crystal; space group; functional; result
IrFe2Zr3; No. 123; DFT (r2SCAN); magnetic moment 0.2 μB per atom
CoTiWO6; P-31c; r2SCAN+U; "electron density of states mass 8.7 m_e; effective density of conduction states at 300 K 6.4e+20 per cm³; distance to the next conduction band of its spin 0.02 eV; hole mass 2.9 m_e; hole density of states mass 6.2 m_e; effective density of valence states at 300 K 3.8e+20 per cm³"
SnZnPt6; No. 123; DFT (r2SCAN); "states at the Fermi level per eV per atom of its element (Pt 5d) 0.85; states at the Fermi level per eV per atom of its element (Zn 3d) 0.009; states at the Fermi level per eV per atom of its element (Sn 5s) 0.096; states at the Fermi level per eV per atom of its element (Sn 5p) 0.16"
PdLaSi3; No. 10; DFT (r2SCAN); "mean Bader charge (La) 1.51 e; mean Bader charge (Pd) -1.09 e; mean Bader charge (Si) -0.14 e"
TiNb5Co6; Immm; DFT (r2SCAN); states at the Fermi level 0.47 per eV per atom
Ta3SbP6O24; No. 146; r2SCAN shifted to the HSE06 gap; "refractive index at long wavelengths 1.77; electronic permittivity 3.15; refractive index at 589 nm 1.81; birefringence at long wavelengths 0.012; birefringence at 589 nm 0.014; Abbe number 25"
Cs8As2Se; No. 71; r2SCAN+rVV10; "electron mass (along c) 0.33 m_e; electron mass (along a) 0.37 m_e; electron mass (along b) 0.38 m_e"
SnPd4Mg; No. 12; DFT (r2SCAN); "absorption of a small sphere in water (400 to 700 nm) 26 μm²/μm³; absorption of a small sphere in water (700 to 1350 nm) 5.0 μm²/μm³"
Sn2Ni2Ce; No. 139; DFT (r2SCAN); "electrons per atom (filled shells, Ce 5d) 2.2; band centre from the Fermi level (filled shells, Ce 5d) -2.20 eV; electrons per atom (filled shells, Ce 4f) 1.1; band centre from the Fermi level (filled shells, Ce 4f) -0.48 eV; electrons per atom (filled shells, Ni 3d) 8.9; band centre from the Fermi level (filled shells, Ni 3d) -1.67 eV"
GaHf2Ge; No. 11; DFT (r2SCAN); "states at the Fermi level per eV per atom of its element (Hf 5d) 0.60; states at the Fermi level per eV per atom of its element (Ga 4s) 0.005; states at the Fermi level per eV per atom of its element (Ga 4p) 0.086; states at the Fermi level per eV per atom of its element (Ge 4s) 0.005; states at the Fermi level per eV per atom of its element (Ge 4p) 0.062"
CaAgVO4; P21/m; r2SCAN shifted to the HSE06 gap; "onset of direct absorption at 1 per μm 4.46 eV; calculated onset above band gap 0.12 eV; onset of direct absorption at 10 per μm 4.57 eV; direct absorption at 589 nm 0.00 per μm; efficiency of an ideal solar cell 0.5 μm thick by direct absorption 0.0 %"
Pt3NiSc2Si4; No. 115; DFT (r2SCAN); "field gradient Vzz (Sc) 2.06 ×10²¹ V/m²; field gradient's asymmetry (Sc) 0.03; quadrupole coupling size (Sc) 11.0 MHz; highest NQR line (Sc) 2.35 MHz; field gradient Vzz (Ni) -3.59 ×10²¹ V/m²; field gradient's asymmetry (Ni) 0.00"